DFT results

Compound, Symmetry, System, measured, Method, Remark, Result
TaNiRuIr intermetallic, "Pmmm, #47", "neutral iridium monovacancy (V_{Ir}), Ir-rich chemical potentials", -, r2SCAN, -, E_f (unrelaxed) 3.15 eV
K3Li2HgF8 (potassium lithium mercury fluoride), "P-3m1, #164", -, -, HSE06, -, largest sphere-integrated Hg moment magnitude 0.30 μ_B; largest sphere-integrated F moment magnitude 0.10 μ_B
rhombohedral MoS2(0001)/cubic TlBr(110) junction, -, -, -, r²SCAN+rVV10 with HSE06 band edges, this method missed its lab check, conduction band offset (MoS2 relative to TlBr) -0.39 eV
Sr2Pt4Zn5, Fmmm, -, -, r2SCAN, -, electric field gradient Vzz at Pt -8.54 ×10²¹ V/m²; asymmetry parameter of the electric field gradient at Pt 0.64
TlBiS2 (thallium bismuth sulfide), "R-3m, #166", "bismuth self-interstitial (Bi_{i}), at the allowed chemical potentials that minimize its formation energy", -, r²SCAN+rVV10 with HSE06 band edges, further charges may be stable, formation energy in the +3 charge state with the Fermi level at the valence band maximum 0.85 eV
LaCrAl5 intermetallic, "P4/mmm, #123", -, -, r²SCAN + SOC, -, Cr orbital moment for magnetization along the c axis -0.012 μ_B; local orbital moment on Cr for spin quantisation along the a axis -0.006 μ_B
MnAl (manganese aluminum), "Pmma, #51", -, "MnAl (tetragonal, P4/mmm): magnetic anisotropy constant = 1.7 MJ/m³", r²SCAN + SOC, -, anisotropy constant K 0.33 MJ/m³; MAE 0.058 meV per magnetic atom
LuTaO4, I41/a, "interstitial Ta, in the growth that favours it most", -, r²SCAN with HSE06 band edges, "further charges may be stable; From another starting structure this defect rearranged the whole cell, so a lower form exists, its energies are upper limits, and its levels may be wrong", formation energy in the +1 charge state with the Fermi level at the valence band maximum 0.57 eV
tetradymite Bi2Te2S, -, -, -, HSE06 + SOC, -, intrinsic Seebeck coefficient along the a axis at 900 K -72 uV/K
Ag3Au2Br8 (silver gold bromide), "P-1, #2", Au-197 Moessbauer spectrometry, -, r²SCAN+rVV10, -, Au quadrupole splitting 1.07 mm/s; electric field gradient Vzz at Au 10.1 ×10²¹ V/m²; asymmetry parameter of the electric field gradient at Au 0.05
tetragonal Ag2BaGeS4(110)/rhombohedral Ge4As2Te7(0001) junction, -, -, -, r²SCAN+rVV10 with HSE06 band edges, this method missed its lab check, valence band offset (Ag2BaGeS4 relative to Ge4As2Te7) -0.08 eV; conduction band offset (Ag2BaGeS4 relative to Ge4As2Te7) 1.43 eV
Ba2AuGa3Ge4, P-4m2, 197Au Mössbauer spectrum, -, r2SCAN, -, Au quadrupole splitting -0.61 mm/s; electric field gradient Vzz at Au -5.78 ×10²¹ V/m²; asymmetry parameter of the electric field gradient at Au 0.00
YO(NO3) (yttrium oxynitrate), "Pcca, #54", T = 300 K, -, r²SCAN+rVV10, -, phonon thermal conductivity along the a axis 4.8 W/m-K; phonon thermal conductivity along b 1.1 W/m-K; c-axis lattice thermal conductivity 5.1 W/m-K
BaSrAuGe3 (barium strontium gold germanide), "Fmmm, #69", Au-197 Moessbauer spectrometry, -, r2SCAN, -, Au quadrupole splitting 3.25 mm/s; electric field gradient Vzz at Au 30.5 ×10²¹ V/m²; asymmetry parameter of the electric field gradient at Au 0.16
Ba2MnS4, I4/mmm, -, -, r²SCAN + SOC, -, anisotropy constant K -0.088 MJ/m³; MAE -0.095 meV per magnetic atom
Cs8I3Br4, C2/m, -, -, r²SCAN+rVV10, -, me* along b 0.62 m0; electron m* (∥ a) 0.63 m0; effective mass of electrons along the ab-plane normal 2.4 m0